Simulation summary

When A15 Nb3Sb is calculated with PBEsol, the enthalpy of formation is -0.34 eV/atom.

When trigonal ordered Ga0.5Al0.5N [P3m1] is calculated with GLLB-SC, the hole conductivity effective mass (directional harmonic mean) is 0.920 m0.